a free pair of neutral indium and iodine atoms (lowest electronic state found, relative to the separated-atom limit) was studied in scalar-relativistic LDA (remark: not checked against measurements), where its interaction energy (0.35 Å apart) equals 9460.1 eV, its interaction energy (0.4 Å apart) equals 6603.6 eV, its interaction energy (0.45 Å apart) equals 4790.6 eV, its interaction energy (0.5 Å apart) equals 3549.8 eV, its interaction energy (0.6 Å apart) equals 2006.8 eV and its interaction energy (0.7 Å apart) equals 1173.0 eV.
Within r²SCAN, Ga-doped SiGe (F-43m, 8.7×10²⁰ cm⁻³, 3.7% of Ge sites substituted) (ordered alloy phase, periodic dopants in the neutral charge state, undoped r2SCAN lattice vectors, spin-orbit effects omitted) (remark: the same calculation in HSE06 missed its lab check) is found to have an optical effective mass (undoped host with as many holes in rigid bands) of 0.325 m_e and a unscreened plasma energy (undoped host with as many holes in rigid bands) of 1.92 eV.
the gas-phase reaction Si(NHtBu)(NMe2)3 → Si(NH2)(NMe2)3 + Me2C=CH2 was studied in r2SCAN-D4//PBE0-D3(BJ) (remark: not checked against measurements), where its activation enthalpy at 298 K (one step) equals 280.9 kJ/mol.
Within r²SCAN, the Σ13 (31-40) twin boundary in WC-type MoP (remark: not checked against measurements) is found to have a grain boundary energy of 1.245 J/m² and an excess volume per area of 0.14 Å.
gaseous AsH2(NH2) was studied in PBE0-D3(BJ), where its dipole moment equals 1.23 D, its HOMO energy equals -7.53 eV, its theoretical HOMO-LUMO gap equals 6.96 eV, its zero-point energy equals 109.4 kJ/mol, its standard entropy at 298 K equals 273 J/(mol K) and its harmonic wavenumber of the strongest infrared band equals 2118 cm-1.
substitutional Ru at a top-layer Al site of the Al/Ni-terminated NiAl(110) surface was studied in BEEF-vdW on rescaled rev-vdW-DF2 geometries (remark: the same calculation in rev-vdW-DF2 missed its lab check on pure metals), where its substitution energy (Ru taken from solid Ru, Al returned to solid Al) equals 2.14 eV and its segregation energy (from the like site 4.2 Å deep, negative if this site is favored) equals 0.15 eV.
CH2CHCHCH2 adsorbed on Si-terminated C54-TiSi2(111) was studied in rev-vdW-DF2 (remark: this method missed its lab check), where its adsorption energy (negative if bound) equals -1.22 eV and its formation energy (against CH4(g) and H2(g)) equals 3.55 eV.
The reaction Ru(EtCp)2 → C14H17Ru* + H* (by C-H scission; Ru(EtCp)2 = bis(ethylcyclopentadienyl)ruthenium) at a full inhibitor layer of 1-octanethiol (bound by OctSH → C8H17S* + ½ H2; 6.1 per nm²), less one molecule per cell, on bare Cu(111) slab (1.48 nm² supercell, gas pressure 10 Pa) was studied in transition-state theory on rev-vdW-DF2//r2SCAN+rVV10 (remark: not checked against measurements; a structure isn't fully relaxed; from a constrained structure, not a true saddle; the final products' energy is unknown; with estimated vibrations), where its log10 of the net rate per site in s⁻¹, ignoring competing reactions (150 °C) equals -42.5, its log10 of the net rate per site in s⁻¹, ignoring competing reactions (250 °C) equals -34.5 and its log10 of the net rate per site in s⁻¹, ignoring competing reactions (350 °C) equals -29.0.
Within r²SCAN, an O atom (bonded to 2 Ga and 1 Zn; 3.52 Å from the defect) at interstitial H (charge -1; as H on metal; nearest metals In at 1.8 Å, In at 1.9 Å, Zn at 2.6 Å, Ga at 2.8 Å and In at 3.4 Å) in reduced-density amorphous InGaZnO$_{4}$ (ρ = 5.24 g cm⁻³) (remark: such values missed their lab check; a learned potential made the glass; usually not the lowest form at this charge; includes a lasting rearrangement of the glass) is found to have a quadrupole coupling C_Q of ¹⁷O of 5.12 MHz and a field-gradient asymmetry η of 0.63.
Within harmonic transition-state theory on rev-vdW-DF2, the reaction Al(hfac)(CH3)* → Al(CH3)* + hfac* on Rh(111) (hfac: hexafluoroacetylacetonate) (remark: this method missed its lab check on barriers) is found to have a log10 of the forward rate constant in s⁻¹ (200 °C) of 0.7, a log10 of the forward rate constant in s⁻¹ (300 °C) of 3.0, a log10 of the forward rate constant in s⁻¹ (400 °C) of 4.6 and a log10 of the backward rate constant in s⁻¹ (300 °C, per site at unit coverages) of 11.7.
Within rev-vdW-DF2, cyclo[C(CH$_{2}$)CCHCHCH](ads) on Pt(111) is found to have a shortest bond from adsorbate C to surface Pt of 1.97 Å and a longest C-C bond length within the adsorbate of 1.51 Å.
a Ruddlesden-Popper Sr$_{2}$TiO$_{4}$ supercell (4 f.u.) in which Sn replaces 1 of the Ti atoms (stress-free, space group P4/m, the ideal Ruddlesden-Popper cell's axes a ≤ b, single domain at 0 K and fixed strain) was studied in DFT-LDA (remark: the same calculation in r2SCAN+rVV10 missed its lab check), where its permittivity between fields of ±1 MV/cm (along b) equals 63.0, its polarization induced by 1 MV/cm (along b) equals 5.49 μC/cm² and its energy density stored at 1 MV/cm (along b) equals 2.61 J/cm³.
H on Sb's site in zinc-blende GaSb (space group F-43m) was studied in r2SCAN+rVV10 with HSE06 band edges (remark: an unsure finite-size correction; a charge may not be stable; spin-orbit coupling matters here, and is left out), where its transition level above valence band (+2/0) equals 0.07 eV and its transition level below conduction band (+2/0) equals 0.81 eV.
a wurtzite AlN(0001) capacitor with short-circuited Pt(111) electrodes (monodomain ferroelectric 6 cation layers thick, fcc Pt constrained to its in-plane lattice, abrupt interfaces) was studied in RPBE on r2SCAN+rVV10 geometries (remark: not checked against measurements; the film is so thin that its interfaces distort its middle; an electrode reconstructed), where its out-of-plane electric field in the film (negative if it opposes the polarization) equals 0.1 MV/cm.
the reaction Cu(dmap)2* → Cu(dmap)* + dmap* on Al-terminated θ-CuAl2(001) (dmap: 1-dimethylamino-2-propoxide) was studied in RPBE//rev-vdW-DF2 (remark: this method puts whole depositions too far uphill), where its reaction energy (each species adsorbed separately) equals -1.04 eV.
Within scalar-relativistic r2SCAN, a free pair of neutral titanium and strontium atoms (lowest electronic state identified) is found to have a highest occupied orbital energy (1.2 Å apart) of -3.85 eV, a highest occupied orbital energy (1.3 Å apart) of -3.14 eV, a highest occupied orbital energy (1.4 Å apart) of -2.69 eV, a highest occupied orbital energy (1.5 Å apart) of -2.40 eV, a highest occupied orbital energy (1.6 Å apart) of -2.26 eV and a highest occupied orbital energy (1.8 Å apart) of -2.80 eV.
Within LAK on r2SCAN geometries, an O atom (bonded to 2 In and 1 Ga; 3.85 Å from the defect) at interstitial H (charge -1; as a hydroxyl; nearest metals Zn at 2.4 Å, Ga at 2.5 Å, In at 2.6 Å, In at 2.7 Å and In at 2.8 Å) in amorphous mixed oxide of indium, gallium and zinc in the atomic proportions 5:1:3 (remark: such values missed their lab check; a learned potential made the glass; metals trap two of the electrons, and in HSE06 such forms are almost never as stable as charge +1) is found to have a quadrupole coupling C_Q of ¹⁷O of 4.07 MHz.
Within LAK + Landauer transport, the aluminum impurity in the Σ = 5 (001) twist grain boundary of bcc molybdenum (substitutional at Mo site, 1.01 solute atoms/nm²) (remark: the same calculation in r2SCAN missed its lab check on pure metals' clean boundaries; may not be converged) is found to have a specific resistance added to the clean boundary's of 0.050 fΩ m², a specific resistance of 1.23 fΩ m², a mean electron reflection probability of 59.6 % and a Landauer conductance per area of 0.4828 ×10¹⁵ S/m².
Within r2SCAN+rVV10, free-standing pristine h-BN monolayer with one Hf adatom (remark: this method missed its lab check) is found to have a binding energy (at its deepest site, against the free atom, positive if bound) of 0.86 eV, an energy relative to the free atom (at the transition state for passing through) of 2.74 eV, an energy relative to bulk Hf (at its deepest site) of 5.82 eV and an energy relative to bulk Hf (at the transition state for passing through) of 9.43 eV.
Within r2SCAN+rVV10, AlMe2(OiPr) adsorbed on bare TiN(100) (coverage 0.86 per nm², intact) is found to have a deformation energy of the surface of 0.32 eV, a deformation energy of the adsorbate of 0.91 eV, an interaction energy of the deformed adsorbate and surface of -4.11 eV and a nonlocal dispersion term of the adsorption energy of -0.70 eV.
a shorted ferroelectric capacitor of (001)-oriented HfO$_{2}$ (space group Pca2_1) with VO$_{2}$-terminated SrVO$_{3}$(001) electrodes (8 cation planes thick, cubic perovskite SrVO3 strained to fit the film, abrupt single-domain model, polarization counted from cubic fluorite) was studied in LDA on r2SCAN+rVV10 geometries (remark: the same calculation in r2SCAN+rVV10 missed its lab check; the electrode is strained by up to 7.2%; an electrode reconstructed; sensitive to spin; includes any change in the interface's bonding), where its change in the electron barrier on polarization switching (pointing away from the electrode minus toward it) equals -0.56 eV.
the gas-phase ion-pair formation e⁻ + ClF2 → ClF⁺ + F⁻ + e⁻ was studied in ωB97M-V//ωB97X-D3(BJ) (remark: not checked against measurements), where its thermochemical threshold energy at 0 K equals 9.91 eV.
The reaction O-H* + Hf(NMe2)4 → O-Hf(NMe2)3* + HNMe2 (Hf(NMe2)4 = tetrakis(dimethylamido)hafnium) at a full inhibitor layer of (dimethylamino)trimethylsilane (bound by SiMe3(NMe2) + H* → SiC3H9* + C2H7N; 2.5 per nm²) on disordered RuO2 layer on Ru(0001), with 3.8 OH per nm² (a model of ruthenium's native oxide) (1.57 nm² cell, gas at 10 Pa) was studied in transition-state theory on optB88-vdW//r2SCAN+rVV10 (remark: not checked against measurements; a surface atom is drawn up, over an unknown barrier; from a constrained structure, not a true saddle; its electronic state is in doubt; one patch of a glass that a learned potential made; the top may be a constrained point on the way into the layer; with estimated vibrations), where its Arrhenius activation energy of the reaction from the adsorbed state (250 °C) equals 1.11 eV, its log10 of the rate constant of the reaction from the adsorbed state in s⁻¹ (250 °C) equals -0.7, its log10 of the reverse rate constant in s⁻¹ (250 °C) equals 0.9 and its log10 of the reaction probability per collision (250 °C) equals -12.0.
Within rev-vdW-DF2, N2H4 adsorbed on Ru(0001) precovered with 9.8 NH per nm² (1.02 nm² cell) (remark: the layer rearranges into a higher form than its reference, and a lower one may exist) is found to have a net Bader charge on the adsorbate of 0.06 e, a work function change on adsorption of -0.23 eV and a highest harmonic wavenumber of the adsorbate of 3390 cm-1.
missing O atom near the interface of amorphous SiO$_{2}$ with amorphous InGaZnO$_{4}$ (1.6 Å into the amorphous SiO2 from interface 1, total charge +2, reaction: H in the O vacancy + H on a nearby anion → the vacancy + H2) was studied in r²SCAN (remark: one path at one site in one model; an end point may not be fully relaxed; may include a change elsewhere in the stack; the path dips below its start; not checked against measurements), where its reaction energy (final less initial state) equals 0.85 eV.
A surface Al atom (bonded to 6 Ru and 3 Al, and to 2 C and Co of the adsorbate; 0.2 Å below the adsorbate-free surface's top heavy atom) beside intact adsorbed CoCp(CO)2 on bare RuAl(110) (coverage 1.00 per nm²) was studied in r2SCAN on r2SCAN+rVV10 geometries, where its Bader charge of Al (ground state) equals 2.08 e and its Bader charge of Al (with the core hole, counting its charge) equals 0.83 e.
Within HSE06 on r2SCAN+rVV10 geometries, Ba-substituted perovskite SrTiO$_{3}$ (1 Ba on Sr sites per 4 formula units) ((110) film biaxially strained by 0%, Pm structure) (remark: not checked against measurements; for one orientation of the dopants) is found to have a theoretical band gap of 3.52 eV.
Within HSE06-D3(BJ)//r2SCAN+rVV10, the reaction [CH2O3S]H* + RuO4 → [CH2O3S]ORuO2(OH)* at a full inhibitor layer of methanesulfonic acid (bound by MeSO3H + OH* → CH3SO3* + H2O; 3.4 per nm²), less one molecule per cell, on non-crystalline SiO$_{2}$ with 4.1 surface OH groups per square nanometer (1.45 nm² supercell) (remark: not checked against measurements; an unconfirmed saddle; one patch of a glass that a learned potential made; the slab has a lower form) is found to have a transition-state energy (relative to the separated reactants) of 0.83 eV and an activation barrier (from the adsorbed state) of 1.47 eV.
The reaction Si-CH3 + HF → Si-F + CH4 of one molecule with one Si-CH3 bond in Si$_{27}$C$_{18}$O$_{45}$H$_{54}$ supercell representing low-k OSG (SiCOH) with 2 terminal methyls per 3 Si (at one 1.84 Å Si–C linkage selected for a low-energy final state, target Si bonded to 3 O and 1 C, leaving C to 3 H and 1 Si, with Si–C–X angles of 107°, 112° and 113°) was studied in r2SCAN+rVV10 (remark: barely checked against measurements; the glass is a bond-switching model; probably about 0.2 eV too low, to judge by coupled cluster on molecules), where its transition-state energy (relative to the free gas and the empty glass) equals 1.37 eV and its activation barrier (from the molecule's lowest state beside the bond) equals 1.66 eV.
Within rev-vdW-DF2, the reaction CH3NH* → CH2NH* + H* on Si-terminated TaSi2(10-12) (remark: not checked against measurements; the surface itself rearranges) is found to have a reaction energy (each species adsorbed separately) of 0.39 eV.
The reaction O-H* + Sn(tBu)(NMe2)3 → O-Sn(tBu)(NMe2)2* + HNMe2 (first ligand exchange) on hydroxylated β-Ga2O3(010), with 5.8 terminal OH and 5.8 bridging OH per nm² (1.37 nm² cell) was studied in rev-vdW-DF2//r2SCAN+rVV10 (remark: r2SCAN+rVV10 missed its lab check on barriers; includes a rearrangement after desorption; other bonds change too), where its overall barrier (largest rise from any state to a later one, desorption included) equals 0.06 eV.
A C atom (bonded to 3 H and Si; one of 3 alike) of intact adsorbed SiMe3(NMe2) on hydroxylated anatase TiO$_{2}$(001) slab with 4.7 terminally bound OH per nm² of surface (surface coverage 0.78 nm⁻²) was studied in PBEsol ΔSCF on r2SCAN+rVV10 geometries (remark: its lab check passed, but had no case like this; the real surface's full reconstruction is left out; at best metastable, as a reacted form is lower), where its core-level C 1s binding energy (from the vacuum level of the adsorbate-free surface, calibrated to one measured line) equals 289.29 eV.